Computed values

With r²SCAN+rVV10, we obtain for As2Se5Sn2 [P3m1] an energy relative to the P-3m1 order with 29% unlike pairs of -4.688 meV/atom.